YMo₂N₅ [C2] | r2SCAN+rVV10 | average volume per atom: 11 Å³ per atom
Mn₂BiSb [Pmmn] | r2SCAN | average volume per atom: 23 Å³ per atom